Li2TaNbO6 (R-3), -0.5% uniaxial strain along [11-20] by DFT (PBEsol) (remark: doubtful) → hole eff. mass (directional harmonic avg.) 1.682 m0
LaLuO3 (P-3m1) by DFT (PBE) → hole eff. mass (directional harmonic avg.) 3.785 m0
PbNb2O6 (R3) by GLLB-SC → hole eff. mass (directional harmonic avg.) 2.679 m0
CdI2-type MgI2, +2.4% (0001) biaxial strain by r2SCAN+D3(BJ) → hole eff. mass (directional harmonic avg.) 0.687 m0, E_strained − E_unstrained 6.902 meV per atom, mean biaxial stress (tension positive) 1.323 GPa
Cs3AuSe (P6_3/mmc) by r2SCAN meta-GGA → hole eff. mass (directional harmonic avg.) 3.072 m0
AlSe, ultrathin sheet, uniaxial Δa/a_0 = +0.75%, with a the shortest lattice vector by DFT (PBEsol) → hole eff. mass (directional harmonic avg.) 0.758 m0, E_strained − E_unstrained 0.248 meV per atom, 2D uniaxial stress σ (positive in tension) 0.315 N/m
W3MoSe8 (Pmm2), -1.5% (010) biaxial strain by GFN1-xTB (tight binding) (remark: doubtful: it relaxed to a cell whose proportions differ from the given one's by over 8%) → hole eff. mass (directional harmonic avg.) 0.921 m0, E_strained − E_unstrained 5.220 meV per atom, mean biaxial stress (tension positive) -3.008 GPa
HfGeO4 (P-4m2) by LDA+U (remark: doubtful) → hole eff. mass (directional harmonic avg.) 1.545 m0